Calculations on the orthorhombic ordered Rb₀.₅K₀.₅Au(110) surface [Amm2] (10.0-Å-thick slab) with GGA-PBEsol yield a VBM depth below vacuum of 3.07 eV.